First-principles data

rMS-RPBEl run on Ti4Mo5 in I4/mmm finished: computed bandgap energy = 0.00 eV
hybrid DFT (HSE06) run on CaZnSn in P6_3mc finished: computed bandgap energy = 0.00 eV
DFT (r2SCAN) run on YScN2 in I4_1/amd, (001) slab, 9.3 Å thick finished: computed bandgap energy = 0.58 eV
hybrid DFT (HSE06) run on Ba2TaN3 in C2/c, (001) surface, 19.7 Å film finished: computed bandgap energy = 2.83 eV